Simulation summary

| Compound | Space group | Functional | Remark | ΔH$_{mix}$ relative to Si$_5$C$_7$ (Cm) and Ge$_5$C$_7$ (Cm) [meV per atom] |
|---|---|---|---|---|
| Si$_3$Ge$_2$C$_7$ | Cm, #8 | PET-MAD-S 1.6 (machine-learned potential) | doubtful: the cell and its end members may not have kept one structure | 14.53 |